DFT results

* antifluorite Li2S (Fm-3m): DFT-HSE06 theoretical band gap 4.3 eV